Simulation summary

1. rhombohedral KBO2 (R-3c, no. 167): r2SCAN shifted to the HSE06 gap refractive index extrapolated to infinite wavelength 1.53, high-frequency dielectric constant 2.34, refractive index at 589 nm 1.54, Δn(λ → ∞) 0.077, refractive-index anisotropy at 589 nm 0.080, V-number 73; vs observed: refractive index 1.45 (at 589 nm, least principal value)
2. KCa2Br5 (Immm): r2SCAN+rVV10 shifted to the HSE06 gap index of refraction along a at a wavelength of 589 nm 1.82, refractive index along the b axis at 589 nm 1.84, refractive index nc at 589 nm 1.85
3. trigonal PtCo8Nb3 (P3m1, no. 156): r²SCAN formation energy per atom -0.2 eV/atom
4. RbCuCrTeSeS (P21/m): r²SCAN formation energy per atom -0.8 eV/atom